## ZrSiGe2 in P-4m2
PBEsol results
minimum optical phonon frequency ω_min at the Γ point (imaginary modes negative): -39.02 1/cm

## copper indium gallium oxide (Cu3In2GaO6) in P-3m1
PBEsol results
minimum optical phonon frequency ω_min at the Γ point (imaginary modes negative): 34.87 1/cm

## zeta-Fe2N-type W2C, uniaxial [001] strain of +1.6%
PET-OMat-S (machine-learned potential) results
minimum optical phonon frequency ω_min at the Γ point (imaginary modes negative): 100.0 1/cm

## intermetallic Re2Cr in P-3m1
MACE-MPA-0 (machine-learned potential) results
minimum optical phonon frequency ω_min at the Γ point (imaginary modes negative): 59.54 1/cm

## Cu2ZnSiO4 in P-3m1
SevenNet-l3i5 (machine-learned potential) results
minimum optical phonon frequency ω_min at the Γ point (imaginary modes negative): 40.58 1/cm

## iridium platinum nickel silicide (Ir2PtNiSi4) in Pm
SevenNet-0 (machine-learned potential) results
minimum optical phonon frequency ω_min at the Γ point (imaginary modes negative): 57.33 1/cm

## intermetallic Ru2FePb in Fm-3m
PBEsol results
minimum optical phonon frequency ω_min at the Γ point (imaginary modes negative): 162.7 1/cm

## CdHgSeTe in P3m1, uniaxial [0001] strain of -1%
PBEsol results
minimum optical phonon frequency ω_min at the Γ point (imaginary modes negative): 24.80 1/cm

## Y2O2Se in P-3m1, uniaxial [0001] strain of +2%
PBE results
minimum optical phonon frequency ω_min at the Γ point (imaginary modes negative): 127.8 1/cm
direction-averaged optical dielectric constant: 5.569

## zirconium sulfide (ZrS2) in P-3m1
LDA results
minimum optical phonon frequency ω_min at the Γ point (imaginary modes negative): 162.5 1/cm

## B20 CoGe in P213
PET-MAD-S 1.6 (machine-learned potential) results
minimum optical phonon frequency ω_min at the Γ point (imaginary modes negative): 138.2 1/cm

## titanium oxide (TiO2) in P4_2/nmc
SevenNet-l3i5 (machine-learned potential) results
minimum optical phonon frequency ω_min at the Γ point (imaginary modes negative): 96.80 1/cm

## SnGeSi6 in R3m
GFN1-xTB (tight binding) results
minimum optical phonon frequency ω_min at the Γ point (imaginary modes negative): 60.64 1/cm

## Mg3Na2P2S in P4/mmm
PBEsol results
minimum optical phonon frequency ω_min at the Γ point (imaginary modes negative): 90.70 1/cm

## titanium nickel phosphide (Ti4NiP) in P4/mcc
PET-OMat-S (machine-learned potential) results
minimum optical phonon frequency ω_min at the Γ point (imaginary modes negative): 137.6 1/cm

## intermetallic NiWMoAl in F-43m
EAM (force field) results
minimum optical phonon frequency ω_min at the Γ point (imaginary modes negative): 157.8 1/cm

## LuScO2Br2 in P4mm
SevenNet-l3i5+D3(BJ) (machine-learned potential) results
minimum optical phonon frequency ω_min at the Γ point (imaginary modes negative): 44.19 1/cm

## Zn3SeTe2 in P63mc
SevenNet-l3i5 (machine-learned potential) results
minimum optical phonon frequency ω_min at the Γ point (imaginary modes negative): 25.36 1/cm

## PbMgSeTe in R3m, cell parameters taken from PbCdSeTe
PBEsol results
minimum optical phonon frequency ω_min at the Γ point (imaginary modes negative): 59.12 1/cm

## Cd2ZnTe3 in Imm2, -2% biaxial strain in the (010) plane
bond-order (force field) results
minimum optical phonon frequency ω_min at the Γ point (imaginary modes negative): 60.51 1/cm

## double perovskite Ba2MgWO6 in Fm-3m, under biaxial strain of +1.6% in the (001) plane, other dimensions fixed
PBEsol results
minimum optical phonon frequency ω_min at the Γ point (imaginary modes negative): 105.4 1/cm
direction-averaged optical dielectric constant: 4.570
mean long-wavelength refractive index: 2.138
optical birefringence (extraordinary minus ordinary): -0.003

## Ta3VC2N2 in P3m1
PET-OMAD-S (machine-learned potential) results
minimum optical phonon frequency ω_min at the Γ point (imaginary modes negative): 85.99 1/cm

## Pb3C2Ge in P3m1
MACE-MPA-0 (machine-learned potential) results
minimum optical phonon frequency ω_min at the Γ point (imaginary modes negative): 32.74 1/cm

## PbSi9 in I-4
PET-OMat-S (machine-learned potential) results
minimum optical phonon frequency ω_min at the Γ point (imaginary modes negative): 101.7 1/cm

## CsCl-type FeAl, (001) biaxial strain, ε = +1.6%
PET-OMat-S (machine-learned potential) results
minimum optical phonon frequency ω_min at the Γ point (imaginary modes negative): 329.6 1/cm

## K2VNbO6 in Fm-3m
PBEsol results
minimum optical phonon frequency ω_min at the Γ point (imaginary modes negative): -353.6 1/cm
optical birefringence (extraordinary minus ordinary): 0.000

## chromium niobium carbide (CrNbC) in P2/m
PET-OMat-S (machine-learned potential) results
minimum optical phonon frequency ω_min at the Γ point (imaginary modes negative): 168.9 1/cm

## Zn2PCl in P3m1
PET-OMAD-S+D3(BJ) (machine-learned potential) results
minimum optical phonon frequency ω_min at the Γ point (imaginary modes negative): 45.38 1/cm

## Sc2CuSiN4 in P-6m2
PET-OMAD-S (machine-learned potential) results
minimum optical phonon frequency ω_min at the Γ point (imaginary modes negative): 118.1 1/cm

## intermetallic LaHf2Zr in Pmm2
PBE results
minimum optical phonon frequency ω_min at the Γ point (imaginary modes negative): 52.54 1/cm

## GaAl5P3As3 in Cm
GFN1-xTB (tight binding) results
minimum optical phonon frequency ω_min at the Γ point (imaginary modes negative): 49.85 1/cm

## intermetallic CoAg2 in P-3m1
EAM (force field) results
remark: not the ground state
minimum optical phonon frequency ω_min at the Γ point (imaginary modes negative): 69.47 1/cm